When Pb2Se2VO8Cl (P21) (+1.5% shear strain between [010] and [100]) is calculated with DFT (r2SCAN), the strain energy is 0.362 meV per atom and the τ_shear is 0.466 GPa.

As measured, ZrC (Fm-3m) at ambient pressure has a zone-centre TO phonon of 13 THz (zone-centre optical mode, TO and LO not distinguished). We ran DFT-PBE on rock-salt ZrC (Fm-3m) (at 10 GPa) (remark: without LO-TO splitting) and found that its maximum zone-center phonon frequency (no LO-TO splitting) is 458 1/cm.

When SrTi2GeO6 (No. 123) is calculated with GW (G0W0 from PBE), the calculated electronic band gap is 3.32 eV.

We ran DFT (r2SCAN) on Pb6SiC5 (No. 8) and found that its ρ is 8.425 g/cc, its mean nearest-neighbour (NN) spacing is 2.074 Å, its a is 15.93 Å, its lattice parameter b is 3.218 Å, its unit-cell parameter c is 11.19 Å and its conventional unit-cell parameter β is 113.8 °.

When YSc2B3N6 (No. 5) is calculated with PET-OMat-S (machine-learned potential), the atomic volume is 13.3 Å³ per atom.

We ran CHGNet 0.3.0 (machine-learned potential) on PtFe (P4/mmm) (on the lattice of NiFe) (remark: without LO-TO splitting) and found that its maximum zone-center phonon frequency (no LO-TO splitting) is 337 1/cm.

We ran DFT (LDA) on KNaNiF4 (No. 42) (under 5 GPa pressure) and found that its magnetic moment is 0.00 μB/atom.

When Mo4S2Se3Te3 (P3m1) is calculated with PET-OMat-S (machine-learned potential) (remark: doubtful: it includes the strain energy of another functional's geometry), the formation energy per atom is -0.54 eV atom⁻¹.

As measured, unstrained Ca2Nb2O7 (P21) has a density of 4.39 g/cm³. When cubic pyrochlore calcium pyroniobate (+0.5% equibiaxial strain in (110)) is calculated with DFT-PBEsol, the ρ is 4.428 g/cc, the mean nearest-neighbour (NN) spacing is 2.049 Å, the d_min(Ca–first shell) is 2.255 Å, the maximum first-shell Ca–neighbour separation r_max is 2.261 Å and the strain perpendicular to the (110) plane is -0.287 %.

We ran MACE-MPA-0 (machine-learned potential) on RuCo2PdSi8 (No. 123) and found that its lowest Γ-point phonon frequency excluding acoustic modes (imaginary reported as negative) is 82.74 1/cm.

When Gd3Ru8C6 (Fmmm) is calculated with PBE+U, the maximum spin magnetic moment on a single atom is 6.940 μ_B.

We ran MACE-MPA-0 (machine-learned potential) on Sr2RuSnO6 (I4/m) (+1% uniaxial strain along [001], other dimensions held) and found that its strain energy is 0.991 meV per atom and its longitudinal stress in uniaxial tension (+) or compression (−) is 2.372 GPa.